## (201)-oriented Zr₄Sn₂CN surface [#51]
r2SCAN results
surface energy: 1.68 J/m2

## Li₅Hg₆Ga [#65]
r2SCAN results
volume: 18.4 Å³/atom

## Mg2NbN3 [P21/c], neutral N vacancy, N-rich
r2SCAN results
formation energy: 3.32 eV

## ordered TiGa₁.₅Al₀.₅ [#119]
r2SCAN results
net magnetic moment: 0.00 μB/atom

## LaOs₂Si₂ [#139]
r2SCAN results
density: 10.64 g/cm³
energy above competing phases: -114 meV/atom
cohesive energy: 6.66 eV/atom
states at Fermi level: 0.42 per eV per atom

## defect chalcopyrite ZnGa₂S₄
HSE06 results
calculated least direct gap: 3.55 eV
calculated band gap with spin-orbit coupling: 3.51 eV

## (001)-oriented ThScGe₄ surface [#38]
RPBE results
adsorption energy of whole N2 in RPBE: -0.37 eV

## Li₂Mg₃Si₂ [#160]
HSE06 results
calculated least direct gap: 1.15 eV